Simulation summary

| formula | symmetry | system | method | remark | result |
|---|---|---|---|---|---|
| crystalline MgF₂ | P42/mnm | etch reaction MgF2(s) + 2 H2O(g) → Mg(OH)2(g) + 2 HF(g) | HSE06-D3(BJ)//r2SCAN+rVV10 | only r2SCAN+rVV10 has a lab check's verdict | overall reaction energy per atom removed 5.56 eV |
| Si(100)-(2×1) with one NH₂ and one H coadsorbed on each dimer in a non-alternating arrangement along the row | - | F atom (bonded to Si; 0.1 Å above the adsorbate-free surface's top heavy atom; one of 3 alike) of intact adsorbed SiF4, adsorption density 0.85 nm⁻² | r2SCAN ΔSCF on r2SCAN+rVV10 geometries | its lab check passed, but had no case like this | core-level F 1s binding energy (from the vacuum level of the adsorbate-free surface, calibrated to one measured line) 690.74 eV |
| interstitial hydrogen near the interface of nitridated SiO₂ on 4H-polytype SiC(11-20) | - | within amorphous SiO₂, 1.4 Å off interface 1, attached to 1 N in charge state q = +1, to 1 Si in charge state q = -1 | HSE06 hybrid DFT | one site in one model; one charge is only metastable; the H stays a proton, with its electrons on the stack's own atoms; its depth differs with its charge; this method missed its lab check; includes rebonding | vertical level above valence band of 4H-SiC (charge 0 to +1) 0.83 eV; relaxation energy after the vertical transition (charge 0 to +1) 2.74 eV; mass-weighted displacement ΔQ between the charge states (+1/0) 10.5 amu^½ Å |
| 4H-SiC | P63mc | B on C's site next to Sc on Si's site, in its lowest form at each charge | HSE06 hybrid DFT | the pair may not be bound; not checked against measurements | lowest principal value of the elastic dipole (positive if it expands the crystal) (charge -2, Fermi level at the valence band top) 17.5 eV; middle principal value of the elastic dipole (positive if it expands the crystal) (charge -2, Fermi level at the valence band top) 23.1 eV; highest principal value of the elastic dipole (positive if it expands the crystal) (charge -2, Fermi level at the valence band top) 23.1 eV |
| amorphous GaZnO_x (Ga/Zn = 5/1) | - | O atom (bonded to 3 Ga and 1 Zn; 2.90 Å from the defect) at an O vacancy (charge 0; the missing O was bonded to 3 Ga and 1 Zn; nearest metals Ga at 1.4 Å, Ga at 1.8 Å, Zn at 2.6 Å, Ga at 2.8 Å and Ga at 3.5 Å) | HSE06 on r2SCAN geometries | such values missed their lab check; a learned potential made the glass; includes a lasting rearrangement of the glass | quadrupole coupling C_Q of ¹⁷O 2.93 MHz |
| amorphous In-Ga-Zn-O (In:Ga:Zn = 2:1:1) | - | O atom (bonded to 1 In and 2 Ga; 3.14 Å from the defect) at an O vacancy (charge 0; the missing O was bonded to 1 In and 2 Ga; nearest metals Ga at 1.1 Å, Ga at 1.7 Å, In at 2.6 Å, In at 3.0 Å and Zn at 3.3 Å) | r2SCAN meta-GGA | such values missed their lab check; a learned potential made the glass | quadrupole coupling C_Q of ¹⁷O -3.85 MHz; field-gradient asymmetry η 0.20 |
| clean (111) surface of Al | - | reaction SiCl4 → SiCl3* + Cl* (dissociative adsorption), 1.10 nm² supercell | rev-vdW-DF2//r2SCAN+rVV10 | not checked against measurements | adsorption energy before reaction (negative if bound) -0.37 eV; reaction energy (from the separated reactants to the product) -1.19 eV; reaction energy (from the separated reactants to the product, at the best site found) -1.23 eV |
| amorphous InZnO_x (In/Zn = 1/3) | - | Zn atom (bonded to 4 O; 3.44 Å from the defect) at an O vacancy (charge +2; the missing O was bonded to 1 In and 3 Zn; nearest metals Zn at 2.1 Å, Zn at 2.1 Å, In at 2.5 Å, Zn at 2.8 Å and In at 3.3 Å) | r2SCAN meta-GGA | not checked against measurements; a learned potential made the glass; without the cell's charged background, about 0.2 eV higher per unit of positive charge; with the core hole its sign may differ | initial-state Zn 1s binding-energy shift (relative to its element's mean in the defect-free film) 0.36 eV; initial-state Zn 1s binding-energy shift (relative to the same atom without the defect) 0.28 eV |
| InGaZnO4 | P2/m | Mg on Zn's site next to W on In's site, Ga and Zn ordered in rows, charge +1, spin 1, on the In site with 6 O at a mean 2.19 Å, about C1 symmetry, nucleus: W with 6 O at 2.02 to 2.12 Å, part of the defect and with the most spin | HSE06 hybrid DFT | transition-metal guests' couplings missed their lab check; sensitive to the k-mesh; rough, as it's sensitive to the k-mesh; the orbital term is left out, and may be large; the isotropic part lacks core polarization; in a test radical the isotropic part was over 25% off the all-electron value | axial ¹⁸³W hyperfine coupling b (A∥ = a + 2b) 16.7 MHz |
| NiSi | Pnma | randomly placed Ir atoms on Ni sites, 12.0 per 100 lattice sites, or 24% of the Ni sites, atoms at rest, averaged over directions | LDA + Kubo-Greenwood on PBEsol geometries | over 15% unsure, as the sampled cells differ | residual resistivity 77.2 μΩ cm; residual resistivity per defect concentration 6.4 μΩ cm per % of sites |
| adsorbate-free W(110) surface | - | ordered monolayer of the carboxylic acid C8H8O2 (R-COOH → RCOO* + ½ H2, R = benzyl), molecular coverage 4.04 nm⁻², 2 per periodic cell | rev-vdW-DF2 | this kind of calculation missed its lab check; such changes were mostly too negative | change in work function on coating -1.83 eV |
| α-cristobalite SiO2(101) with 4.9 single silanols per nm² | - | band of the C-C stretch of CH3 bonded to C (mixed with the antisymmetric N-C stretch of CH2 bonded to C and N; the highest in wavenumber of 3 such; one mode per cell) at the reacting site after the step O-H* + SiMe3(NEt2) → O-SiMe2(NEt2)* + CH4, 1.6 nm² cell | r2SCAN+rVV10 | not checked against measurements; the product may have lower forms | infrared intensity (per cell, field normal to the surface) 0.5 km/mol |
| 2H-aluminum nitride | - | hydrogen interstitial neighboring aluminum-site calcium, charge -1, spin 1/2, about Cs symmetry, nucleus: N with 3 Al at 1.82 to 1.85 Å and 1 Ca at 2.21 Å, 2.13 Å from the atom with the most spin, mean of 2 alike | HSE06 hybrid DFT | this charge is never the stable one | isotropic ¹⁴N hyperfine coupling a 17.4 MHz; axial ¹⁴N hyperfine coupling b (A∥ = a + 2b) 6.01 MHz; quadrupole coupling eQVzz/h of ¹⁴N -1.22 MHz; field-gradient asymmetry η 0.36; net spin on the atom (in its Voronoi cell) 0.111 electrons; net s spin on the atom (in its PAW sphere) 0.007 electrons |
| bulk SiGe (F-43m) in which 3.12% of the germanium sites are occupied by vanadium (impurity density 7.3×10²⁰ cm⁻³) | - | ordered alloy, neutral dopants in a periodic supercell, undoped r2SCAN lattice parameters, without SOC | r2SCAN meta-GGA | not checked against measurements | mean energy of the majority-spin V d level in the valence band (above the valence band edge) -0.48 eV; bottom of the majority-spin V d level in the valence band (above the valence band edge) -1.28 eV; top of the majority-spin V d level in the valence band (above the valence band edge) -0.17 eV; filling of the majority-spin V d level in the valence band 99 %; share on V of the majority-spin V d level in the valence band 57 % |
| amorphous HfO₂ surface at a coverage of 6.7 OH per nm² | - | C atom (in a molecule with no bond to the surface; bonded to 2 C; one of 2 alike) of intact adsorbed 3-hexyne, adsorption density 0.84 nm⁻² | PBEsol ΔSCF on r2SCAN+rVV10 geometries | its lab check passed, but had no case like this; one small patch, and a learned potential made the glass | core-level C 1s binding energy (from the vacuum level of the adsorbate-free surface, calibrated to one measured line) 289.14 eV |
| amorphous In-Ga oxide (In:Ga = 1:2) | - | In atom (bonded to 5 O; to 6 O without the defect; 2.34 Å from the defect) at an O vacancy (charge 0; the missing O was bonded to 2 In and 1 Ga; nearest metals Ga at 1.5 Å, In at 1.8 Å, In at 2.3 Å, Ga at 3.4 Å and Ga at 3.4 Å) | r2SCAN meta-GGA | not checked against measurements; a learned potential made the glass; with the core hole its sign may differ | initial-state In 1s binding-energy shift (relative to its element's mean in the defect-free film) 0.43 eV; initial-state In 1s binding-energy shift (relative to the same atom without the defect) 0.62 eV |
| S-vacancy–2H complex near the interface of an amorphous HfO₂ overlayer on monolayer MoS₂ | - | 1.5 Å inside the MoS₂ monolayer, measured from interface 1 | TASK | one site in one model; one charge is only metastable; its depth differs with its charge; the same calculation in HSE06 missed its lab check | transition level above valence band of monolayer MoS2 (0/-1) 2.34 eV; transition level above valence band of monolayer MoS2 (-1/-2) 2.34 eV |
| gas-phase proton-transfer reaction Pt(CH₃)(NH₂)(CO)₂ + NH₃ → Pt(NH₂)₂(CO)₂ + CH₄ | - | - | ωB97X-D3(BJ) | - | Pt-N distance (new bond in the first product) 2.00 Å; Pt-N Mayer bond order (new bond in the first product) 0.88; Hirshfeld charge on the Pt in the first product 0.35 e; H-C distance (new bond in the second product) 1.10 Å; H-C Mayer bond order (new bond in the second product) 1.00 |
| amorphous InZnO_x (In/Zn = 1/5) | - | Zn atom (bonded to 4 O; to 5 O without the defect; 3.57 Å from the defect) at interstitial H (charge -1; as H on metal; nearest metals Zn at 1.7 Å, Zn at 1.8 Å, Zn at 2.2 Å, Zn at 2.7 Å and Zn at 2.7 Å) | r2SCAN meta-GGA | not checked against measurements; a learned potential made the glass; usually not the lowest form at this charge; without the cell's charged background, about 0.2 eV higher per unit of positive charge; with the core hole its sign may differ | initial-state Zn 1s binding-energy shift (relative to its element's mean in the defect-free film) -0.16 eV; initial-state Zn 1s binding-energy shift (relative to the same atom without the defect) -0.14 eV |
| Zn atom dissolved interstitially in amorphous HfO₂ | - | charge q = +2, average of all cells | r2SCAN meta-GGA | a learned potential made the glass | Bader charge of Zn (at the start of migration) 1.32 e; net spin moment (at the start of migration) 0.0 μB; distance from Zn to its nearest atom (at the start of migration) 1.90 Å; strain energy of the glass (at the start of migration) 1.90 eV |
| GeSe (amorphous) | - | reaction Ge-Ge + H2O → Ge-OH + H-Ge of one molecule with one Ge-Ge bond, arithmetic mean across 3 typical bonds | PBE0-D3(BJ) on r2SCAN+rVV10 geometries | barely checked against measurements; a learned potential made the glass; probably about 0.2 eV too low, to judge by coupled cluster on molecules; many such bonds gave no path; at some sites the attacked bond doesn't fully break; at some sites it includes the molecule's move from another atom, where it may react more easily | activation barrier (from the molecule's lowest state beside the bond) 2.18 eV |
| ordered Hf₀.₅Zr₀.₅O₂ | #7 | nitrogen interstitial, net magnetization 1 μB (q = +2), 0 μB (q = +1), metastable geometry for q = +1 | HSE06 hybrid DFT | such values missed their lab check | emission width at 0 K (electron capture at charge +2) 0.66 eV |
| ruthenium (Ru) | #194 | Mn_Ru + C_i defect complex, 96-site cell, d_pair = 1.97 Å, 4 host neighbors in common, CN(C–Ru) = 5 | r2SCAN meta-GGA | - | shortest C-Ru distance 1.99 Å |
| O diffusion along the coincidence interface of Ir(111) with O-terminated α-quartz SiO2(0001) | - | 13:4 heterointerface supercell, azimuthal angle 13.9°, misfit strain of -0.4% and -0.4% accommodated in SiO₂ | DFT (PBEsol) | the same calculation in r2SCAN missed its lab check; an idealized interface; metastable, as the host can rebuild around the defect; may depend on the cell's width | activation energy including any defect formation (along [-101]) 1.17 eV; activation energy including any defect formation (along [1-21]) 1.17 eV; activation energy in the easiest direction minus the bulk's -1.48 eV; activation energy in the easiest direction minus the bulk's, plus the segregation energy -4.53 eV |